Calculated properties

crystal & symmetry & system & theory & remark & A_iso(²⁹Si) [MHz] & silicon-29 dipolar hyperfine coupling constant (A∥ − A_iso)/2 [MHz] \\
\hline
4H-silicon carbide & P6_3mc & vanadium replacing Si neighboring As replacing Si, 4H polytype, charge 0, spin 1, on the hexagonal site of Si and the quasi-cubic site of Si, about Cs symmetry, nucleus: Si with 4 C at 1.85 to 1.91 Å, 3.01 Å from the atom with the most spin & r2SCAN on HSE06 geometries & the isotropic part lacks core polarization & -21.2 & -0.96 \\